Computed values

1. LaAuSb₂ (P4/nmm, #129): DFT (LDA) (remark: doubtful) N(E) within ~0.2 eV of E_F 0.278 states/eV per atom
2. Rh₂MgIn (P4/mmm, #123): optB88-vdW N(E) within ~0.2 eV of E_F 0.347 states/eV per atom, average Fermi velocity 6.083 10⁵ m/s
3. Sr₂CuO₃ (Immm, #71), biaxial ε_∥ = -2%, (010) plane: DFT-PBEsol N(E) within ~0.2 eV of E_F 0.110 states/eV per atom, strain energy per atom 7.876 meV per atom, average in-plane stress (tensile positive) -4.626 GPa
4. Hf₂GeN (P6₃/mmc, #194), +2.4% biaxial (0001) strain at constant perpendicular cell length: WC N(E) within ~0.2 eV of E_F 0.396 states/eV per atom